DFT results

According to r²SCAN with HSE06 band edges, a Ca self-interstitial in Ca1 O4 W1 in I41/a, no. 88 (remark: further charges may be stable) has a transition level below conduction band (+1/0) of 1.01 eV.
According to DFT (r2SCAN), the 197Au Mössbauer spectrum of Au1 Ga2 Ti3 in P4/mmm, no. 123 has a quadrupole splitting (Au) of -1.79 mm/s, a field gradient Vzz (Au) of -16.9 ×10²¹ V/m² and a field gradient's asymmetry (Au) of 0.01.
According to DFT (r2SCAN), Ce1 Ge12 Pt4 in Im-3, no. 204 has a field gradient Vzz (Pt) of 6.63 ×10²¹ V/m² and a field gradient's asymmetry (Pt) of 0.03.
According to DD-RSH-CAM, a H interstitial in Cu1 Nd1 S2 in P21/c, no. 14 (remark: 4f levels left out) has a transition level above valence band (+1/-1) of 1.41 eV and a transition level below conduction band (+1/-1) of 0.92 eV.
According to DFT (r2SCAN), the 197Au Mössbauer spectrum of Au1 Hf3 Pd12 in P4/mmm, no. 123 has a quadrupole splitting (Au) of 0.34 mm/s, a field gradient Vzz (Au) of 3.17 ×10²¹ V/m² and a field gradient's asymmetry (Au) of 0.00.
At the r²SCAN+rVV10 level, Hg1 La1 O8 Tc2 in P-3m1, no. 164 shows a quadrupole coupling size (Hg) of 18.2 MHz, a highest NQR line (Hg) of 9.11 MHz, a field gradient Vzz (Tc) of -0.12 ×10²¹ V/m², a quadrupole coupling size (Tc) of 0.365 MHz and a highest NQR line (Tc) of 0.061 MHz.
According to r²SCAN + spin-orbit coupling, holes in Al1 Se1 in P63/mmc, no. 194 has a Seebeck coefficient at 300 K (doping 1e+21 per cm³) of 32 μV/K.
At the r²SCAN with hybrid band edges level, a Sc0.8Si0.2O1.6/GaN gate stack (remark: a learned potential made the glass; this method missed its lab check) shows a hole barrier of 0.926 eV.
At the r²SCAN + spin-orbit coupling level, Co2 Fe1 Ga2 Ir2 Ti1 in P-4m2, no. 115 shows an orbital moments (spins along c, Fe) of 0.084 μB, an orbital moments (spins along c, Co) of 0.023 μB, an orbital moments (spins along a, Ti) of -0.011 μB and an orbital moments (spins along a, Fe) of 0.087 μB.
According to r²SCAN+rVV10 with HSE06 band edges, a film of trigonal SiO2(10-10) on rhombohedral ZnPtF6(01-12) has a valence offset (film less substrate) of -0.14 eV and a conduction offset (film less substrate) of 3.45 eV.
According to DFT (r2SCAN), the 197Au Mössbauer spectrum of Au2 Ga1 Mg8 in Immm, no. 71 has a quadrupole splitting (Au) of 0.58 mm/s, a field gradient Vzz (Au) of 5.12 ×10²¹ V/m² and a field gradient's asymmetry (Au) of 0.64.
According to r²SCAN with HSE06 band edges, Sb on Sn's site in CaSnF6 in Fm-3m (in the growth that favours it most) has a formation energy with Fermi level at valence band top (charge 0) of 1.30 eV.
According to r²SCAN + spin-orbit coupling, alpha-MnS has an orbital moments (spins along [1 1 −1], Mn) of 0.006 μB and an orbital moments (spins along [1 −1 0], Mn) of 0.006 μB.
According to DFT (r2SCAN), amorphous Al0.9La0.1O1.5 on GaN (remark: a learned potential made the glass) has an insulator density of 3.393 g/cm³ and an insulator's optical permittivity of 2.827.
At the r²SCAN + spin-orbit coupling level, Ga1 Mn2 Ti5 in I4/mmm, no. 139 shows an orbital moments (spins along c, Mn) of 0.013 μB and an orbital moments (spins along a, Mn) of 0.014 μB.
According to DFT (r2SCAN), Ca1 Cu1 Pt1 in Imma, no. 74 has a field gradient Vzz (Pt) of -34.7 ×10²¹ V/m² and a field gradient's asymmetry (Pt) of 0.36.
According to DFT (r2SCAN), Ir2 Pd1 V2 in P4/mbm, no. 127 has a quadrupole coupling size (Ir) of 85.6 MHz, a highest NQR line (Ir) of 43.3 MHz, a field gradient Vzz (Pd) of -0.43 ×10²¹ V/m², a field gradient's asymmetry (Pd) of 0.00, a quadrupole coupling size (Pd) of 6.80 MHz and a highest NQR line (Pd) of 2.04 MHz.
At the DFT (r2SCAN) level, Sr2HfPt4Ga3 in P-4m2 shows a field gradient Vzz (Hf) of 9.60 ×10²¹ V/m².
At the DFT (r2SCAN) level, Ag2 F4 Li1 in Fddd, no. 70 shows a spin wave stiffness of 120 meV Å² and an exchange stiffness of 0.52 pJ/m.
According to DFT (r2SCAN), the 197Au Mössbauer spectrum of LaPdAuIn in R3m has a quadrupole splitting (Au) of 1.31 mm/s, a field gradient Vzz (Au) of 12.4 ×10²¹ V/m² and a field gradient's asymmetry (Au) of 0.00.
According to HSE06 + spin-orbit coupling, Bi2 S8 Sn5 in P-3m1, no. 164 has a undoped Seebeck coefficient (c, 300 K) of 94 μV/K, a undoped Seebeck coefficient (c, 600 K) of 105 μV/K and a undoped Seebeck coefficient (c, 900 K) of 97 μV/K.
At the r²SCAN + spin-orbit coupling level, beta-MnO2 shows a magnetic anisotropy constant of -0.015 MJ/m³ and a magnetic anisotropy energy of -0.0026 meV per magnetic atom.
At the r²SCAN + spin-orbit coupling level, Fe1 Ru1 V6 in Cmmm, no. 65 shows a magnetic anisotropy constant of 0.0058 MJ/m³ and a magnetic anisotropy energy of 0.0037 meV per magnetic atom.
According to r²SCAN+U, Cu3 Fe4 Gd1 O12 in Im-3, no. 204 (T = 600 K) has a frequency below which heat is carried in 100 nm grains (50%) of 97 cm-1 and a frequency below which heat is carried in 100 nm grains (90%) of 371 cm-1.
At the HSE06 + spin-orbit coupling level, electrons in Fe1 Nb2 Pt1 Sn2 in I-42d, no. 122 shows a Seebeck coefficient at 900 K (doping 1e+18 per cm³) of -565 μV/K, a Seebeck coefficient at 900 K (doping 1e+19 per cm³) of -431 μV/K, a Seebeck coefficient at 900 K (doping 1e+20 per cm³) of -244 μV/K and a Seebeck coefficient at 900 K (doping 1e+21 per cm³) of -110 μV/K.
According to r²SCAN+rVV10 with HSE06 band edges, a S atom occupying an O lattice site in O3 Se1 Sr1 in P21/c, no. 14 (at (0.35, -0.06, 0.77), Wyckoff 4e, for the growth condition that minimizes the defect's E_f) (remark: further charges may be stable) has a formation energy with Fermi level at valence band top (charge +3) of 1.64 eV.
At the HSE06 with a spin-orbit shift level, a ZrNCl/PbI2 van der Waals heterostructure shows a theoretical lower sheet's gap of 2.450 eV and a theoretical upper sheet's gap of 2.881 eV.
According to r²SCAN+U, C2 Li1 Mn1 O6 in P-1, no. 2 (T = 300 K) has a heat capacity weighted anharmonic linewidth percent of frequency of 3.2.
According to r²SCAN + spin-orbit coupling, Al3 Co4 Mn1 in Pmmm, no. 47 has a magnetic anisotropy constant of 0.40 MJ/m³, a magnetic anisotropy energy of 0.046 meV per magnetic atom, a magnetic anisotropy field of 1.7 T, a magnetic hardness parameter of 1.20 and a bound on the energy product of 70 kJ/m³.
At the DFT (r2SCAN) level, AgGa(SeO4)2 in C2/m (at 300 K) shows a median free path (heat carriers) of 1.9 nm.
At the DFT (r2SCAN) level, F2 Hg1 In2 in I4/mmm, no. 139 shows a field gradient Vzz (Hg) of 4.73 ×10²¹ V/m², a field gradient's asymmetry (Hg) of 0.00, a quadrupole coupling size (Hg) of 44.2 MHz and a highest NQR line (Hg) of 22.1 MHz.
At the r²SCAN + spin-orbit coupling level, I4 Mn1 Pb1 in C2/m, no. 12 shows a magnetic anisotropy constant of 0.0077 MJ/m³ and a magnetic anisotropy energy of 0.011 meV per magnetic atom.